DFT results

O(2×1)/Mo(110) with threefold-hollow adsorption at θ_O = 0.5, surface Mo atom (bonded to O and 10 Mo, and to F of the adsorbate; 1.1 Å below the adsorbate-free surface's top heavy atom; one of 2 alike) beside adsorbed atomic F, coverage 0.89 per nm² / r2SCAN on r2SCAN+rVV10 geometries / ground-state Bader charge of Mo: 0.52 e / Mo Bader charge (core-hole state, incl. hole charge): 0.09 e / spread of the Mo 3d5/2 initial-state shifts across like atoms (highest minus lowest): 0.12 eV